Computed values

[SCAN] Ga2AlB2N5 (space group Imm2): electron effective mass = 0.44 m_e
[optB88-vdW] Be2CdZn2Se5 (space group R3m): electron effective mass = 0.13 m_e